Simulation summary

GaInAg₂O₄ (P-6m2) | HSE06 | calculated min. direct gap: 2.633 eV
Al₃Ga₂Y₂As₇ (R3m) | HSE06 | calculated min. direct gap: 1.549 eV
AgK₅O₂S (P4/mmm), with the lattice vectors of K₅AuO₂S | HSE06 | calculated min. direct gap: 2.965 eV
IrTaSi (F-43m), -4.5% strain along [111], no Poisson relaxation | HSE06 | calculated min. direct gap: 2.012 eV | E_strained − E_unstrained: 47.36 meV per atom | σ (uniaxial, tension positive): -20.29 GPa